First-principles data

Task: estimate the DFT-r2SCAN result for HfSnV (I4/mmm, #139).
Answer: ΔE_f -0.23 eV/atom

Task: estimate the optPBE-vdW result for Ge3W2 (I4/mmm, #139).
Answer: ΔE_f 0.30 eV/atom

Q: What does r²SCAN+D3(BJ)-ATM give for Sc2ZnTiO6 (R-3)?
A: The ΔE_f is -3.18 eV/atom.

Task: estimate the DFT-PBEsol result for N5Ta2V3 (P-6m2, #187).
Answer: ΔE_f -1.30 eV/atom

Q: What does OFR2 give for SrOs2O6 (P-31m)?
A: The ΔE_f is -1.50 eV/atom.

Task: estimate the DFT-PBEsol result for Ni3Si2Sr (P6/mmm, #191).
Answer: ΔE_f -0.54 eV/atom

Q: What does OFR2 give for CuGa2PtTi2 (P-6m2, #187) (remark: doubtful: it includes the strain energy of another functional's geometry)?
A: The ΔE_f is -0.58 eV/atom.

Q: What does DFT-PBEsol give for BaCdCl6Sr (Imm2, #44)?
A: The ΔE_f is -2.03 eV/atom.